{"compound": "Ni9PtFeMn", "space_group": "Amm2, #38", "method": "SevenNet-l3i5 (machine-learned potential)", "E_form [eV/atom]": -0.08}